formula & space group & system & theory & remark & result \\
\hline
gaseous BH3(thf) & - & name: trihydrido(tetrahydrofuran)boron & binary-encounter-Bethe (BEB) theory on G0W0 levels//ωB97X-D3(BJ) & not checked against measurements & ⟨σ$_{ion}$ v⟩ for Maxwellian electrons at kT_e = 2 eV 2.6e-16 m³/s; ⟨σ$_{ion}$ v⟩ for Maxwellian electrons at kT_e = 3 eV 2.5e-15 m³/s; ⟨σ$_{ion}$ v⟩ for Maxwellian electrons at kT_e = 5 eV 1.8e-14 m³/s; ⟨σ$_{ion}$ v⟩ for Maxwellian electrons at kT_e = 10 eV 1e-13 m³/s \\
Si0.5Ge0.5(100)-(2×1), with one Cl on each dimer atom & - & surface Cl atom (bonded to Si and Ge; 0.8 Å below the adsorbate-free surface's top heavy atom) beside intact adsorbed O2, coverage 0.82 per nm² & r2SCAN on r2SCAN+rVV10 geometries & one random arrangement of the alloy; at best metastable, as a reacted form is lower; a bond of the surface opens & ground-state QTAIM charge of Cl -0.66 e; Bader charge of Cl with the core hole (hole charge included) -0.03 e \\
bare monoclinic HfO2(-111) & - & Co atom (in C12H10Co2O6; bonded to 6 C and Co) of reacted dicobalt hexacarbonyl tert-butylacetylene (rearranged), coverage 0.76 per nm² & r2SCAN ΔSCF on r2SCAN+rVV10 geometries & not checked against measurements; other products may be lower; less sure for a transition metal in a compound & initial-state part of the Co 2p3/2 shift (relative to Co bonded to 5 C and Co in gaseous CCTBA) 0.82 eV \\
O vacancy in the near-interface region of SiO$_2$ on polar-face Al$_{0.25}$Ga$_{0.75}$N & - & interface 2 between Al$_{0.25}$Ga$_{0.75}$N (N face, (000$\bar{1}$)) and amorphous SiO$_2$, 2.7 Å into the SiO$_2$, 2 Si nearest neighbours, E$_F$ at VBM (Al$_{0.25}$Ga$_{0.75}$N), with respect to O$_2$ molecules & hybrid DFT (HSE06) & one site in one model; includes a wider rearrangement of the stack; not converged with the cell's size; not checked against measurements & E$_{form}$(q = +2) -1.22 eV \\
4H-carborundum & - & beryllium–phosphorus complex ($\mathrm{Be_{Si}}$–$\mathrm{P_{Si}}$), 4H polytype, charge -1, on the Si site with 4 C at 1.88 to 1.89 Å and the Si site with 4 C at 1.89 to 1.90 Å, atom: P with 4 C at 1.76 to 1.84 Å, part of the defect & PBEsol ΔSCF on r2SCAN geometries & such values missed their lab check, which had only other elements & P 2p core-level shift with respect to P_Si in the +1 charge state -0.96 eV \\
amorphous ternary oxide containing indium and gallium in a mole ratio of 2 to 1 & - & Ga atom (bonded to 5 O; 2.72 Å from the defect) at interstitial H (charge +1; as a hydroxyl; nearest metals In at 2.4 Å, In at 2.4 Å, In at 2.7 Å, Ga at 2.7 Å and Ga at 2.9 Å) & DFT (r2SCAN) & such values missed their lab check; a learned potential made the glass & C_Q (e²qQ/h) of ⁷¹Ga 8.3 MHz; electric-field-gradient (EFG) asymmetry η 0.77 \\
amorphous ternary oxide containing indium and gallium in a mole ratio of 1 to 2 & - & O atom (bonded to 1 In and 2 Ga; 3.97 Å from the defect) at an O vacancy (charge +2; the missing O was bonded to 2 In and 1 Ga; nearest metals Ga at 2.1 Å, In at 2.2 Å, In at 2.4 Å, Ga at 2.9 Å and Ga at 3.4 Å) & DFT (r2SCAN) & such values missed their lab check; a learned potential made the glass & electric quadrupole coupling constant C_Q of the O-17 nucleus 4.65 MHz; electric-field-gradient (EFG) asymmetry η 0.49 \\
F on O's site in amorphous In-Ga-Zn oxide (In:Ga:Zn = 1:2:1) & - & at an O site originally bonded to Ga at 1.84 Å, Zn at 1.92 Å, In at 2.10 Å, Fermi level at the conduction band minimum, against ½F2 and ½O2 & DD-PBE0 & a learned potential made the glass; not checked against measurements; one site in one model; includes a lasting rearrangement of the glass & E$_{form}$, charge state +1 -0.42 eV \\
O vacancy near the interface of orthorhombic HfO$_2$(100) on amorphous SiO$_2$ & - & o-HfO$_2$, d = 3.0 Å from interface 1, 4 Hf neighbours & hybrid DFT (HSE06) & one site in one model; shallow levels aren't counted & q$_{stable}$ at E$_F$ = E$_{VBM}$ of orthorhombic HfO$_2$ 2 e; lowest-formation-energy charge state at the CBM of orthorhombic HfO$_2$ -2 e \\
clean (110) face of GaSb & - & reaction Te (adatom) + Sb (top layer) → Te (top layer) + Sb (adatom) (an adatom's exchange into the top layer), 1.58 nm² surface cell & HSE06-D3(BJ)//r2SCAN+rVV10 & not checked against measurements & Δ$_r$E -0.27 eV \\
CH$_3$CH(CH$_3$)NC(CH$_2$)NC(CH$_2$)CH$_3$* → CH$_3$C(CH$_2$)NC(CH$_2$)NC(CH$_3$)CH$_3$* + H* step on the (001) face of Al/Cu-terminated η2-CuAl, indexed with b < c < a & - & - & rev-vdW-DF2 & - & stretched C-H bond length in the TS geometry (bond breaking) 1.88 Å; modulus of the imaginary harmonic frequency of the transition structure on a rigid slab 423 1/cm; net QTAIM charge on the adsorbate in the transition state -1.82 e; zero-point energy correction to the forward activation energy -0.17 eV \\
zinc-blende indium monophosphide & - & native indium interstitial ($\mathrm{In_{i}}$), total spin moment of 0 μB in the +3 charge state and 1 μB in the +2 charge state & HISS & such values missed their lab check & relaxation energy in charge state +3, from the equilibrium geometry of charge state +2 0.21 eV; S (q = +3, from the q = +2 geometry) 7.6; effective phonon energy ħΩ in charge state +3, along the +3/+2 configuration coordinate 27 meV; relaxation energy in charge state +2, from the equilibrium geometry of charge state +3 0.19 eV; S (q = +2, from the q = +3 geometry) 6.9; effective phonon energy ħΩ in charge state +2, along the +3/+2 configuration coordinate 26 meV \\
a shorted capacitor of polar (Pca21) Hf0.5Zr0.5O2 (001) between Ti-ended TiN(111) electrodes & - & 8 cation planes thick, ordered alloy, rock-salt TiN strained to fit the film, abrupt single-domain model, polarization counted from cubic fluorite, with Ru in place of the metal of the electrode's first plane at its top interface & LDA on r2SCAN+rVV10 geometries & not checked against measurements; such voltages were far off in lab checks, mostly with the wrong sign & built-in potential V$_{bi}$ (n-type Schottky barrier at the top electrode minus that at the bottom, at D = 0) 1.06 V \\
interstitial H in amorphous In-Ga-Zn-O with an In:Ga:Zn atomic ratio of 3:1:1 & - & sample-averaged value & HSE06 + transition-state theory with r2SCAN prefactors & a learned potential made the glass; the activation energy is too high, to judge by measurements & log10 of the defect diffusion coefficient in cm²/s at 100 °C, with the Fermi level at the CBM and trapping at charge -1 -18.0; log10 of the defect diffusion coefficient in cm²/s at 200 °C, with the Fermi level at the CBM and trapping at charge -1 -14.5 \\
zinc-blende gallium monoarsenide & - & beryllium–lithium complex ($\mathrm{Be_{Ga}}$–$\mathrm{Li_{i}}$), minimum-energy configuration at every charge state & hybrid DFT (HSE06) & - & ΔE$_f$ (q = 0) at a hydrostatic volume change ΔV/V$_0$ = -1.5% -45 meV; ΔE$_f$ (q = 0) at a hydrostatic volume change ΔV/V$_0$ = +1.5% 42 meV; change in defect formation energy at -2% biaxial strain in the (001) plane, most favorable orientation, charge state 0 -69 meV; change in defect formation energy at +2% biaxial strain in the (001) plane, most favorable orientation, charge state 0 63 meV; ΔE$_{form}$ (-1% strain, uniaxial stress ∥ [110], q = 0, most stable orientation) -19 meV; ΔE$_{form}$ (+1% strain, uniaxial stress ∥ [110], q = 0, most stable orientation) 13 meV \\
metallic silver & Fm$\bar{3}$m & substitutional lanthanum atom ($\mathrm{La_{Ag}}$) & RPBE on r2SCAN geometries & not checked against measurements & dissolution energy of La, referenced to bulk La -0.08 eV \\
first transition state for Si-O bond cleavage by F⁻ in the SiO$_2$ cluster model Si(OH)$_2$F-OSiH$_3$ in water & - & 4 further explicit waters, etchant at 1 mol/L, associative path; at this point: Si-F forms & ωB97M-V/SMD//B3LYP-D4 & - & Si(central)–O(leaving) Wiberg index 0.71; net atomic charge of the silicon centre from intrinsic atomic orbitals 1.96 e; partial charge on the leaving oxygen from intrinsic atomic orbital analysis -1.02 e; WBI of the forming Si–F bond 0.16 \\
α-quartz SiO2 & P3221 & Cd on Si's site, charge -1, spin 1/2, about C1 symmetry, nucleus: O with 1 Si at 1.66 Å and 1 Cd at 2.40 Å, with the most spin & hybrid DFT (HSE06) & - & principal component of A(¹⁷O) with the smallest absolute value 89.0 MHz; intermediate-magnitude principal value of the ¹⁷O hyperfine tensor 90.4 MHz; principal component of A(¹⁷O) with the largest absolute value -308 MHz; core-polarization contribution to the ¹⁷O isotropic hyperfine coupling constant 111 MHz \\
added P atom in a-Ti$_{47}$N$_{33}$O$_{20}$ & - & relaxed from the largest voids, site-averaged & DFT (r2SCAN) & a learned potential made the glass & QTAIM charge of P at the saddle point of the hop with the smallest migration barrier -0.59 e; volume enclosed by the zero-flux surfaces around P at the lowest-barrier hop's saddle point 19.6 Å³; P magmom at the transition state of the easiest hop 0 μB; d$_{NN}$(P) at the saddle point of the lowest-barrier hop 2.02 Å \\
platinum dialuminide & Fm$\bar{3}$m & solute Na atoms, element-rich limits at μ$_i$ = μ$_i$(pure element) or where a vacancy formation energy reaches zero, other compounds neglected & RPBE on r2SCAN geometries & the same calculation in r2SCAN missed its lab check & Q (V_Al mechanism, equilibrium, Pt-rich, from the most stable site) 1.33 eV; Q (V_Al mechanism, equilibrium, Al-rich, from the most stable site) 2.70 eV \\
rutile titanium(IV) oxide & - & chromium atom occupying a titanium lattice site ($\mathrm{Cr_{Ti}}$), charge 0, spin 1, about C2 symmetry, nucleus: Ti with 6 O at 1.90 to 2.01 Å, 2.93 Å from the atom with the most spin, mean of 2 alike & r2SCAN on HSE06 geometries & hardly checked against measurements for such a metal; in a test radical the isotropic part was over 25% off the all-electron value & isotropic HFCC of titanium-47 -3.36 MHz; axial component of the ⁴⁷Ti hyperfine tensor, (A∥ − a$_{iso}$)/2 -0.22 MHz \\
niobium monoarsenide & I4$_1$md & free-standing (001) slab, 2.95 nm thick,, 20 atomic layers thick, inequivalent surfaces, Nb termination on top & DFT (r2SCAN) & magnetic here, unlike the bulk, perhaps spuriously & largest local magnetic moment on any atom 1.23 μB; lowest site magnetic moment (largest moment taken as positive) -0.05 μB; net magnetic moment per 20-atom cell (sum of atomic moments) 1.25 μB \\
amorphous ternary oxide containing gallium and zinc in a mole ratio of 1 to 5 & - & Zn atom (bonded to 4 O; 2.46 Å from the defect) at interstitial H (charge -1; as a hydroxyl; nearest metals Zn at 2.4 Å, Zn at 2.4 Å, Zn at 2.5 Å, Ga at 2.6 Å and Zn at 2.8 Å) & DFT (r2SCAN) & such values missed their lab check; a learned potential made the glass; metals trap two of the electrons, and in HSE06 such forms are almost never as stable as charge +1 & nuclear quadrupole coupling constant C_Q of ⁶⁷Zn -21.7 MHz; electric-field-gradient (EFG) asymmetry η 0.63 \\
the first intermediate in the aqueous cleavage of the Hf-O bond of HfF3-OHf(OH)3 (a cluster model of HfO2) by H2O2 (keeping its O-O bond) & - & 3 further explicit waters, etchant at 1 mol/L, a path on which the metal first binds the new group; at this point: with the bond whole and a new group other than water on the metal & B3LYP-D4/C-PCM & - & Hf–O distance to the leaving group 2.158 Å \\